When the (201) surface of Sc₆Zr₂O (scandium zirconium oxide) in C2/m, #12 is calculated with DFT (r2SCAN), the surface energy is 1.25 J/m2.